Simulation summary

formula, space group, case, theory, remark, result
LuOsB4, Cmmm, -, r²SCAN, -, atomic volume 9.9 Å3/atom
TlAgTe, "P4/nmm, No. 129", -, HSE, -, calculated E_gap 0.95 eV
LiMgGa, P-62m, "wavelength: 250, thickness: 10", GGA-PBE, -, minimum plasma energy over polarizations 4.29 eV; reflectance R at λ = 250 nm 73 %; −ε′/ε″ (250 nm) 2.10; color coordinate L* 89; a* -1; CIELAB b* -2
4H-lead(II) iodide, -, -, "PBEsol, with HSE06's band energies", -, "electron transport relaxation time τe 8 fs; electron mobility along the highest-mobility axis (full matrix elements) 46 cm² V⁻¹ s⁻¹; HSE06 electron DOS effective mass 0.53 m₀; magnitude of the thermoelectric power α for electron doping of 10¹⁸ cm⁻³ within that model 410 μV K⁻¹; product of the electron mobility and the 3/2 power of the relative DOS effective mass 14 cm² V⁻¹ s⁻¹; c-axis electron mobility (tetragonal, trigonal or hexagonal) 14 cm² V⁻¹ s⁻¹"
PdTl2, "I4/mcm, No. 140", -, r²SCAN, -, "electrical resistivity due to phonon scattering at 300 K along the least resistive direction 26.29 micro-ohm cm; ρ_max/ρ_min over crystal directions 1.66; electrical resistivity due to phonon scattering at 77 K, calculated with Ziman's formula and the r2SCAN functional 7.08 micro-ohm cm; r2SCAN phonon-limited TCR at 300 K 0.338 % per K; Drude relaxation time at 300 K (r2SCAN) 6.2 fs; unscreened plasma frequency ωp from the r²SCAN functional 5.10 eV"
NiGa2, "Fm-3m, No. 225", "wavelength: 800, thickness: 10", GGA-PBE, -, minimum plasma energy over polarizations 8.16 eV; reflectance R at λ = 800 nm 78 %; −ε′/ε″ (800 nm) 1.61; color coordinate L* 76; a* 7; CIELAB b* -14
CaMgOs2Si2, "P4mm, No. 99", -, r²SCAN, -, net magnetization 0.00 μB/atom
Pr4Sc5Rh7O24, "P21, No. 4", -, HSE, 4f levels left out, calculated E_gap 2.67 eV
CuGaAl, "F-43m, No. 216", "wavelength: 350, thickness: 10", "r2SCAN, for the best-conducting or the mean polarisation", above a zero of ε1 at 1.96 eV that is too damped to count, lowest plasmon energy ħω_p (highest-conductivity or averaged polarization) 15.08 eV
cesium silver bismuth chloride double perovskite, "Fm-3m, No. 225", -, r2SCAN+rVV10, -, highest hole effective mass in any crystal direction 0.46 m₀; separation ΔE between the top valence band and the next lower band at the hole band edge 0.75 eV; minimum energy separation to the next conduction band for states near the CBM 1.74 eV; minimum splitting between the top two valence bands near the VBM 0.65 eV; maximum electron or hole effective mass over all directions 0.46 m₀; maximum DOS mass md* of the two carrier types 1.18 m₀
CaZn4Se4S, "Imm2, No. 44", -, "a calculation of effective masses (r2SCAN on HSE06's structure, without spin-orbit coupling)", -, minimum eigenvalue of the hole effective-mass tensor 0.458 m₀; separation ΔE between the top valence band and the next lower band at the hole band edge 0.57 eV
La2BiO4Br, "P4mm, No. 99", -, r²SCAN, -, E_f -2.84 eV atom⁻¹
CaOs2As2, I4/mmm, -, r²SCAN, -, E_f -0.37 eV atom⁻¹
RbCaAg2Te4, "I4mm, No. 107", -, r2SCAN+rVV10, -, atomic volume 29.5 Å3/atom
cesium silver antimony iodide, "R-3, No. 148", -, HSE, -, calculated direct band gap 2.08 eV
Li2AgSn2, "I41/amd, No. 141", "wavelength: 633, thickness: 10", GGA-PBEsol, -, "CIELAB b* -14; CIE 1976 a,b chroma 14; total solar absorptance of a smooth, flat surface 44 %; visible light transmittance of a film 10 nm thick 35 %; spectral width of the hyperbolic region 0.00 eV; reflectance difference between polarizations at 633 nm 6 points"